Computed values

## bare W(110), reaction [C5H4N]* + Ru(EtCp)2 → EtCp* + [C5H4N]Ru(EtCp)* (Ru(EtCp)2 = bis(ethylcyclopentadienyl)ruthenium) at a full inhibitor layer of pyridine (bound by pyridine → C5H4N* + ½ H2; 4.7 per nm²), less one molecule per cell,, 1.48 nm² cell, gas at 10 Pa
transition-state theory on r2SCAN+rVV10 results
remark: not checked against measurements; from a constrained structure, not a true saddle; the final products' energy is unknown; with estimated vibrations
log10 of the net rate per site in s⁻¹ at 150 °C, ignoring competing reactions: -26.1
log10 of the net rate per site in s⁻¹ at 250 °C, ignoring competing reactions: -21.2
log10 of the net rate per site in s⁻¹ at 350 °C, ignoring competing reactions: -18.0

## NH2/NH-terminated amorphous Si3N4 (4.3 NH2/nm², 4.3 NH/nm²), reaction N-H* + MoCl5 → N-MoCl4* + HCl at a full inhibitor layer of butylamine (bound by BuNH2 → C4H11N*; 1.7 per nm²), 1.16 nm² surface unit cell, gas-phase pressure of 10 Pa
transition-state theory on rev-vdW-DF2//r2SCAN+rVV10 results
remark: not checked against measurements; an unconfirmed saddle; its edge-sharing tetrahedra may be unusually reactive; its electronic state is in doubt; one patch of a glass that a learned potential made; the separated products may be too high; the slab has a lower form; with estimated vibrations
log10 of the net rate per site in s⁻¹ at 250 °C, ignoring competing reactions: 4.1
log10 of the net rate per site in s⁻¹ at 400 °C, ignoring competing reactions: 4.1
log10 of the net rate per site in s⁻¹ at 550 °C, ignoring competing reactions: 4.0